Simulation summary

r2SCAN meta-GGA predicts that the manganese-containing Σ = 7 (321)[1̄11] symmetrical tilt boundary in face-centred cubic Cu (Cu-site substitution, solute areal density 4.18 nm⁻²) (remark: the solute changed the boundary's structure) has a shortest Mn-Cu distance of 2.57 Å, a Bader charge of the Mn solute of 0.80 e, an expansion normal to the boundary, relative to the clean one of 0.08 Å and a magnetic moment of the Mn solute of 4.12 μB.